| formula | space group | theory | remark | ΔH_mix relative to Se2Te (C2) and Se2O (C2) [meV/atom] |
|---|---|---|---|---|
| Se4TeO | C2 | rev-vdW-DF2 | doubtful: the cell and its end members may not have kept one structure | 57.72 |